DFT results

[HSE06] near-interface Al_Ga plus H in an a-Al₂O₃/a-InGaZnO₄ stack, z = 0.4 Å into amorphous InGaZnO₄, with z = 0 at interface 1 (remark: one site in one model; not checked against measurements): passivation reaction energy (negative if exothermic) exchanging atoms with H2 molecules (Fermi level at mid-gap of amorphous InGaZnO4) = -2.41 eV
[HISS] Sn on In's site with added H near the interface of amorphous Al2O3 on amorphous In3GaZn2O8, 2.4 Å into the amorphous In3GaZn2O8 from interface 1 (remark: one site in one model; not checked against measurements): passivation reaction energy (negative if exothermic) exchanging atoms with H2 molecules (Fermi level at mid-gap of amorphous In3GaZn2O8) = -1.95 eV
[HISS] vacant O site with hydrogen introduced, located close to where amorphous Al₂O₃ meets the (001) face of bixbyite In₂O₃, z = 5.2 Å into amorphous Al₂O₃, with z = 0 at interface 1 (remark: one site in one model; a nearby site is lower; a lower state of another sort isn't counted; a lower structure may be missing; the passivant doesn't stay bonded at the defect; includes a wider rearrangement of the stack; not checked against measurements): passivation reaction energy (negative if exothermic) exchanging atoms with H2 molecules (Fermi level at mid-gap of bixbyite In2O3) = -5.04 eV
[HSE06] SiO₂ on Si(110), Si dangling bond (backed by three Si, a centre of the Pb family) with added H near the interface, distance from interface 2 into the Si: 0.8 Å (remark: one site in one model; a lower structure may be missing; this method missed its lab check): passivation reaction energy (negative if exothermic) exchanging atoms with H2 molecules (Fermi level at mid-gap of Si) = -1.09 eV
[HISS] H-decorated O vacancy near the interface of amorphous HfO₂ on amorphous InGaZn₄O₇, z = 0.9 Å into amorphous InGaZn₄O₇, with z = 0 at interface 2 (remark: one site in one model; a nearby site is lower; a lower state of another sort isn't counted; a lower structure may be missing; the passivant doesn't stay bonded at the defect; includes a wider rearrangement of the stack; not checked against measurements): passivation reaction energy (negative if exothermic) exchanging atoms with H2 molecules (Fermi level at mid-gap of amorphous InGaZn4O7) = -2.94 eV
[HSE06] H-decorated O vacancy near the interface of amorphous Al₂O₃ on amorphous InGaZn₄O₇, z = 2.2 Å into amorphous InGaZn₄O₇, with z = 0 at interface 1 (remark: one site in one model; a lower structure may be missing; the passivant doesn't stay bonded at the defect; includes a wider rearrangement of the stack; its depth differs with its charge; not checked against measurements): passivation reaction energy (negative if exothermic) exchanging atoms with H2 molecules (Fermi level at mid-gap of amorphous InGaZn4O7) = -1.17 eV
[HSE06] V_O with 2 added H near the a-SiO₂/a-InGaZnO₄ interface, z = 5.6 Å into amorphous SiO₂, with z = 0 at interface 1 (remark: one site in one model; the passivant doesn't stay bonded at the defect; includes a wider rearrangement of the stack; an unsure charge correction; not checked against measurements): passivation reaction energy (negative if exothermic) exchanging atoms with H2 molecules (Fermi level at mid-gap of amorphous InGaZnO4) = -3.63 eV